Formula & Symmetry & Case & Theory & Remark & Result \\
\hline
Ca5Ta4O15 (calcium tantalum oxide) & P-3c1 & (01-12) facet & r2SCAN meta-GGA & perhaps lowered by a distortion & surface energy per unit area 1.0 J m-2 \\
Ag2CdGa2S8Zn3 & P1 & - & r2SCAN meta-GGA & - & bulk elastic modulus 70 GPa \\
NiTi4V7O28 (nickel titanium vanadium oxide) & R3 & - & r2SCAN meta-GGA & - & calculated band gap E_g 1.1 eV \\
TlSr16Sc15O40 & Cm & - & r2SCAN meta-GGA & - & volume 15 Å³/atom \\
Na2ZnSiO4 & Pc & - & r²SCAN+rVV10 & - & net magnetic moment μ 0.0 μB/atom \\
BaZrN2 (barium zirconium nitride) & P4/nmm & - & r2SCAN meta-GGA & - & volume 18 Å³/atom \\
Ba3ClFIn2O5(001) surface & I4mm & - & r2SCAN meta-GGA & - & surface energy per unit area 0.2 J m-2 \\
Ca2Cd3Se5 (calcium cadmium selenide) & I-4m2 & - & r²SCAN+rVV10 & - & formation energy from the elements -1.2 eV per atom \\